Computed values

| Crystal | Symmetry | Case | Method | Cell volume per atom [A^3/atom] |
|---|---|---|---|---|
| CaLaGa4 intermetallic | F-43m, #216 | - | r²SCAN | 21.0 |
| Ti4Fe3Ir intermetallic | P4/mmm, #123 | - | LDA | 12.6 |
| ordered PdAl0.5Ga0.5 | P4/mmm, #123 | (2,2) superlattice | LDA | 13.9 |
| V4Mo2MnFe intermetallic | Pmm2, #25 | - | HISS | 12.8 |